DFT results

Within r2SCAN meta-GGA, substitutional Nb on the Cr site (Nb_Cr) in V4CrMn3 [P4/mmm, #123] (1/4 substitution) (remark: doubtful: the average over energy may be far from the value at the Fermi level itself, and can even change the other way) is found to have a N(E) within ~0.4 eV of E_F of 0.537 states/eV per atom.